Simulation summary

CaSc2Pt3 [P4/mmm, no. 123] by HSE06 hybrid DFT => DOS within ~0.2 eV of E_F 0.439 states/eV per atom
Mg2CoZn2Ag [C2/m, no. 12] by DFT (PBEsol) (remark: without LO-TO splitting) => maximum zone-center phonon frequency (no LO-TO splitting) 306 cm^-1
FeCo3Ni2Zn2N2 [Fmmm, no. 69] by DFT (PBEsol) => ν_H 0.313, isotropic aggregate V_P 6.111 km s⁻¹, transverse elastic wave velocity in the polycrystal 3.190 km s⁻¹, Debye temperature Θ_D from the average sound velocity 490.9 K
Sc2WN4 [Fddd, no. 70] by TASK => electron effective mass 0.45 mₑ
Ga3InAs2Sb2 [Pmm2] by mBEEF => average volume per atom 27.4 Å^3/atom
YInS3 [R3c, no. 161] by DFT (PBEsol) => Hill shear modulus 20.22 GPa, polycrystalline Young's modulus (Hill) 55.61 GPa, second-order elastic constant C11 112.4 GPa, second-order elastic constant C12 72.64 GPa, second-order elastic constant C13 55.08 GPa, second-order elastic constant C33 89.75 GPa
Mg2Ga2S3Te2 [P-3m1, no. 164] by vdW-DF3-opt1 => calculated E_g 1.19 eV
ZrAuGa [P63mc] by PET-OMat-S (machine-learned potential) (remark: without LO-TO splitting) => maximum zone-center phonon frequency (no LO-TO splitting) 203 cm^-1
AgCuAl2Te4 [I-4] by r2SCAN meta-GGA => density 5.265 g/cm3, average nearest-neighbor distance 2.632 Å, lattice parameter along the a axis 6.188 Å, c lattice constant 12.12 Å, mean distance d_avg of the 4 nearest atoms from the Al site 2.640 Å
FePtPdCu [F222, no. 22] by HSE06 hybrid DFT => average volume per atom 13.8 Å^3/atom
InYTe2 [R3m, no. 160], lattice parameters set to InBiTe2 values by MACE-MPA-0 (machine-learned potential) => minimum optical phonon frequency ω_min at the Γ point (imaginary modes negative) 44.49 cm^-1
HfSSe [P3m1, no. 156], at 6 GPa by rVV10 => minimum optical phonon frequency ω_min at the Γ point (imaginary modes negative) 25.49 cm^-1
Zn6Te5S [Cm] by HSE06+D3(BJ) => bulk modulus B_0 32 GPa
PbMg3TeSSe2 [Cm, no. 8] by r2SCAN meta-GGA => ΔE_f -1.13 eV/atom
Fr2RhF5 [P4/mmm, no. 123], -3% (001) biaxial strain by r2SCAN-L => calculated E_g 0.27 eV
In2AlGaTe4 [I-42m, no. 121] by rVV10 => calculated E_g 0.00 eV
Zn4S3Se [Amm2] by DD-RSH-CAM => calculated minimum direct band gap 3.552 eV
MgWPt2 [P4/mmm, no. 123] by PET-OMat-S (machine-learned potential) => second-order elastic constant C44 101.8 GPa, ν_H 0.277, isotropic aggregate V_P 4.271 km s⁻¹, transverse elastic wave velocity in the polycrystal 2.370 km s⁻¹, Debye temperature Θ_D from the average sound velocity 313.6 K
B7N5As2 [I-4m2, no. 119], lattice parameters set to B7N5P2 values by r2SCAN meta-GGA => average nearest-neighbor distance 1.651 Å, mean distance d_avg of the 4 nearest atoms from the As site 1.914 Å
Al3NAs2 [I-4m2, no. 119], +1.5% (001) biaxial strain by r2SCAN meta-GGA => minimum optical phonon frequency ω_min at the Γ point (imaginary modes negative) 97.43 cm^-1, lattice thermal conductivity at room temperature, averaged over x, y and z 19.86 W/m·K, 300 K lattice thermal conductivity (LTC) transverse to the c axis 22.61 W/m·K, Tr(κ_L)/3 at room temperature with zero isotopic mass variance 19.86 W/m·K
Cs2AuAs [Cmcm, no. 63], +0.75% (001) biaxial strain by DFT (PBEsol) (remark: without LO-TO splitting) => maximum zone-center phonon frequency (no LO-TO splitting) 205 cm^-1
Ba2Mg2Al [C2/m, no. 12] by SOGGA => DOS within ~0.4 eV of E_F 0.793 states/eV per atom
AgInSeTe [Cc, no. 9] by DFT (PBEsol) => Debye temperature Θ_D from the average sound velocity 166.9 K
SrNiTeO6 [P312], +1.2% biaxial strain in the (0001) plane by r2SCAN meta-GGA => strain component in the direction normal to (0001) -1.109 %